DFT results

Q: What does B3LYP-D4/C-PCM give for the 2nd TS of In-O scission in In₂O₃ wet etching (etchant HF, water solvent, cluster model InCl₂(H₂O)-OIn(OH)₂(H₂O)) (3 further explicit waters, etchant at 1 mol/L, a path on which the metal first binds the new group; at this point: In-O breaks)?
A: The In-O distance (bond to the leaving group) is 3.071 Å and the magnitude of the imaginary frequency is 76 cm-1.

Q: What does B3LYP-D4/C-PCM give for the first intermediate in the aqueous cleavage of the In-O bond of In(OH)2(H2O)-OSi(OH)3 (a cluster model of a silicate of In) by H3PO4 (3 further explicit waters, etchant at 1 mol/L, a path on which the metal first binds the new group; at this point: with the bond whole and a new group other than water on the metal)?
A: The In-O distance (bond to the leaving group) is 2.113 Å.